Calculations on a Si vacancy with added H near the interface of SiO2 on the polar faces of 4H-SiC (3.2 Å into the 4H-SiC from interface 1, the Si face, (0001), of 4H-SiC against SiO2) with r2SCAN (remark: one site in one model; shallow levels aren't counted; the defect moves or rebonds away from this site; a broken-symmetry spin state) yield an equilibrium defect charge at EF − EV = 0, referenced to the 4H-SiC valence band of 1 e and a stable charge state for EF at the 4H-SiC conduction band minimum of -3 e.